{"formula": "LuSbZr", "sg": "I4/mmm", "xc": "r²SCAN", "worst-axis ρ_0λ [×10⁻¹⁶ Ω m²]": 21.9, "spin polarization of the current [%]": 7}
{"formula": "As₂SbSn₆Te₃", "sg": "C2/m", "xc": "r²SCAN+rVV10", "worst-axis ρ_0λ [×10⁻¹⁶ Ω m²]": 16.5}
{"formula": "CaMg3Ni8", "sg": "R3m", "xc": "r²SCAN", "worst-axis ρ_0λ [×10⁻¹⁶ Ω m²]": 15.6, "spin polarization of the current [%]": 24}
{"formula": "BaZnAl2", "sg": "R-3m", "xc": "r²SCAN", "worst-axis ρ_0λ [×10⁻¹⁶ Ω m²]": 21.6}